Compound	Space group	Case	Method	Remark	Result
hexagonal VCo<sub>7</sub>	P-6m2, no. 187	substitutional Fe impurity at the Co site (site 2 of 3), sublattice concentration 1/21	r2SCAN+rVV10	doubtful	DOS within ~0.4 eV of E<sub>F</sub> 0.816 states/eV per atom; near-E<sub>F</sub> spin polarization -61.52 %; net spin magnetic moment per cell 27.74 Bohr magnetons; maximum local spin moment 2.698 Bohr magnetons
rhombohedral Hf<sub>5</sub>NbN<sub>6</sub>	R32, no. 155	-	r²SCAN	-	DOS within ~0.4 eV of E<sub>F</sub> 0.273 states/eV per atom
tetragonal TiNi<sub>2</sub>Si<sub>2</sub>	I4/mmm, no. 139	substitutional Al impurity at the Si site, 25% Al doping	PBEsol	-	DOS within ~0.4 eV of E<sub>F</sub> 0.739 states/eV per atom
Pd8Cd5Au3Bi2	Cm	-	HSE06	-	DOS within ~0.4 eV of E<sub>F</sub> 0.305 states/eV per atom
orthorhombic Mg<sub>5</sub>Y<sub>6</sub>Bi	Immm, no. 71	neutral vacant Mg site (site 2 of 3), 24-atom host supercell	r2SCAN+SOC	-	DOS within ~0.4 eV of E<sub>F</sub> 0.894 states/eV per atom
La2AgF8	C2/m	-	WC	-	DOS within ~0.4 eV of E<sub>F</sub> 0.247 states/eV per atom
cubic LaPdSi	P2<sub>1</sub>3, no. 198	substitutional Y impurity at the La site, sublattice concentration 1/8	HSE06	-	DOS within ~0.4 eV of E<sub>F</sub> 0.399 states/eV per atom
cubic MgNi<sub>2</sub>	Fd-3m, no. 227	substitutional Ag impurity at the Ni site, sublattice concentration 1/16	PBEsol	-	DOS within ~0.4 eV of E<sub>F</sub> 0.898 states/eV per atom
RbNpCuS3	Cmcm	-	LDA	-	DOS within ~0.4 eV of E<sub>F</sub> 1.086 states/eV per atom; near-E<sub>F</sub> spin polarization 99.94 %; maximum local spin moment 3.155 Bohr magnetons
orthorhombic Pt<sub>2</sub>CuAl	Pmmm, no. 47	substitutional Li impurity at the Cu site, sublattice concentration 1/8	PBEsol	-	DOS within ~0.4 eV of E<sub>F</sub> 0.249 states/eV per atom
AuGa	Pnma	-	PBEsol	-	DOS within ~0.4 eV of E<sub>F</sub> 0.249 states/eV per atom
cubic VMn<sub>2</sub>As	Fm-3m, no. 225	substitutional Ge impurity at the As site, sublattice concentration 1/8	r2SCAN+SOC	-	DOS within ~0.4 eV of E<sub>F</sub> 0.437 states/eV per atom
tetragonal Ni<sub>3</sub>Sb	I4/mmm, no. 139	neutral vacant Sb site, 32-atom host supercell	LDA	-	DOS within ~0.4 eV of E<sub>F</sub> 1.218 states/eV per atom
Co2ZrSi2	I4/mmm	-	AM05	-	DOS within ~0.4 eV of E<sub>F</sub> 0.596 states/eV per atom
Y8SiTe3Se3	R-3m	-	HSE06	-	DOS within ~0.4 eV of E<sub>F</sub> 0.363 states/eV per atom
trigonal Hf<sub>2</sub>SnS<sub>5</sub>Te	P3m1, no. 156	neutral vacant S site (site 3 of 5), 36-atom host supercell	rVV10	-	DOS within ~0.4 eV of E<sub>F</sub> 0.302 states/eV per atom